First-principles data

Compound  Space group  System  Method  Work function φ [eV]
(010)-oriented TaW₂Mo surface  Cmm2  11.3 Å thin film  DFT-PBEsol  4.81